dissociation of adsorbed SiI3CH3 into adsorbed CH3 and SiI3 on Si-terminated hexagonal MoSi2(10-11) | rev-vdW-DF2 | stretched C-Si bond length in the TS geometry (bond breaking): 2.52 Å | imaginary frequency of the transition state (magnitude, rigid slab): 241 cm-1 | q_Bader(ads) at the TS: -0.36 e | ZPE difference between transition state and initial state: -0.05 eV
encounter complex of MoF5 and HN(CH3)2 in the gas-phase protolysis yielding Mo(N(CH3)2)F4 and HF, total electron spin 1/2 | PW6B95-D3(BJ)//ωB97X-D3(BJ) (remark: not checked against measurements) | relative enthalpy at 298 K (vs. separated reactants): -150.0 kJ/mol
beta-Ga2O3 (C2/m, no. 12), Ca_Ga-V_O complex, O site: 3-fold Ga coordination, mean distance 1.91 Å, Ga site: 6-fold O coordination, mean distance 2.00 Å, net moment 1 μB (q = +2) and 0 μB (q = +1), metastable geometry for q = +2 | DD-r2SCAN (remark: the host also self-traps holes; such values missed their lab check) | vertical excitation energy from the VBM to the defect level, initial charge state +2: 2.47 eV
gas-phase ligand exchange between SiH(CH2CH3)2(CH3) and Zn(C2H5)2 to form SiH(CH2CH3)3 and Zn(C2H5)(CH3) | ωB97X-D3(BJ) | length of the newly formed Si–C bond in the first product: 1.88 Å | Mayer's bond order for the new silicon-carbon bond in the first-listed product: 1.08 | first product's Hirshfeld charge on silicon: 0.34 e | r(Zn–C) for the bond formed in the second product: 1.94 Å | second-product Mayer bond order for the newly created Zn–C bond: 1.01 | Hirshfeld partial charge q(Zn) in the second product: 0.48 e
cubic SrTiO3 (Pm-3m) with Mo/(Mo+Ti) = 6.25% (1.0×10²¹ cm⁻³), periodic array of neutral dopants, at the undoped r2SCAN lattice, site symmetry m-3m, no spin-orbit coupling | TASK on r2SCAN geometries (remark: not checked against measurements; another form is close in energy, and other methods may prefer it; its carriers are neither clearly free nor bound) | calculated majority-spin in-gap impurity band centroid above the valence band edge: 2.39 eV | calculated minimum energy E_min of the impurity-derived majority-spin gap states (vs. VBM): 2.16 eV | calculated in-gap impurity band (IB) upper edge for majority spin (VBM = 0): 2.59 eV | filling fraction of the dopant-induced majority-spin band in the gap: 67 % | Mo contribution to the majority-spin impurity band in the band gap: 55 % | proportion of the impurity-induced majority-spin gap states on the molybdenum atom's nearest neighbours: 14 %
gaseous Sn(OH)4, name: tetrahydroxotin | G0W0@ωB97X-D3(BJ)//ωB97X-D3(BJ) (remark: not checked against measurements) | vertical ionization energy from occupied level 8 (counted from the HOMO, degenerate levels as one): 30.7 eV | vertical ionization energy from occupied level 9 (counted from the HOMO, degenerate levels as one): 31.3 eV
hexagonal BN, Al_B-C_B complex, at the measured lattice, charge +1, atom: C with 3 N at 1.33 to 1.39 Å, part of the defect | HSE06 ΔSCF on r2SCAN geometries (remark: such values missed their lab check) | C 1s core-level binding energy shift relative to substitutional C on the N site in charge state -1: 10.25 eV
beta-SiC, Al_Si-V_C complex, 3C phase, 0 charge state, spin-1/2 state, near-Cs symmetry | HSE | total aluminum spin population: 0.03 electrons | total carbon spin population: 0.28 electrons | total silicon spin population: 0.69 electrons
amorphous gallium-zinc oxide (1:1 Ga:Zn), O atom (bonded to 1 Ga and 2 Zn; 3.86 Å from the defect) at interstitial H (charge -1; as a hydroxyl; nearest metals Zn at 2.6 Å, Ga at 2.6 Å, Zn at 2.7 Å, Zn at 2.8 Å and Ga at 2.9 Å) | r²SCAN (remark: such values missed their lab check; a learned potential made the glass; metals trap two of the electrons) | C_Q (e²qQ/h) of ¹⁷O: 5.08 MHz | η (EFG): 0.39
beta-Si3N4, point defect Ta_i, spin magnetic moments of 3 and 2 μB in charge states +2 and +1, respectively | HISS | mass-weighted structural difference ΔQ = (Σ mi ΔR_i²)^½ between charge states +2 and +1: 0.93 amu^½ Å | peak atomic displacement for the +2/+1 charge-state pair: 0.08 Å
bare TiC(100) surface, ordered monolayer of the amine C12H27N (R-NH2 → RNH2*, R = dodecyl), surface density 5.36 molecules per nm², 1 in each cell | optB88-vdW on rev-vdW-DF2 geometries (remark: not checked against measurements; noisy by about 0.05 eV) | work function of the bare surface: 4.69 eV
amorphous gallium-zinc oxide (1:5 Ga:Zn), O atom (bonded to 1 Ga and 2 Zn; 3.41 Å from the defect) at interstitial H (charge +1; as a hydroxyl; nearest metals Zn at 2.5 Å, Zn at 2.5 Å, Zn at 2.6 Å, Zn at 2.8 Å and Zn at 2.9 Å) | r²SCAN (remark: such values missed their lab check; a learned potential made the glass; includes a lasting rearrangement of the glass) | C_Q (e²qQ/h) of ¹⁷O: 4.00 MHz | η (EFG): 0.48
amorphous Al3O3N, reaction Al-O + NH3 → Al-NH2 + H-O of one molecule with one Al-O bond, at one 1.86 Å bond picked as typical, with the attacked Al bonded to 5 O and 1 N, and the leaving O to 3 Al at angles of 129° and 140° to the bond | r2SCAN+rVV10 (remark: a learned potential made the glass; other bonds change too; rough, as the saddle's unstable mode wasn't resolved; includes a lasting rearrangement of the glass) | ZPE correction to the TS energy (relative to the gas-phase molecule and the empty glass): 0.13 eV
reaction 1/3 [CuI]3(g) + 1/4 SiH4(g) → Cu(s) + 1/4 SiI4(g) + 1/2 H2(g) | ωB97M-V with measured sublimation enthalpies (remark: this method missed its lab check) | 298 K reaction enthalpy: -0.33 eV
amorphous indium-gallium oxide (2:1 In:Ga), O atom (bonded to 2 In and 1 Ga at 1.82 to 2.35 Å), defect-free, melt-quenched sample 8 | r²SCAN (remark: such values missed their lab check; a learned potential made the glass) | C_Q (e²qQ/h) of ¹⁷O: -3.72 MHz | η (EFG): 0.62
adsorbate-free Co(0001), surface Co atom (bonded to H and 9 Co; level with the adsorbate-free surface's top heavy atom; one of 3 alike) beside the adsorbed product of the step SiHMe3 → SiMe3* + H*, surface concentration Γ = 1.19 nm⁻² | RPBE ΔSCF on r2SCAN+rVV10 geometries (remark: its lab check passed, but had no case like this; its calibration, in a metal, may not carry over; the product may have lower forms; about the mean of a spin-split line) | Co 2p3/2 core-level binding energy relative to EF (calibrated against one experimental peak): 778.18 eV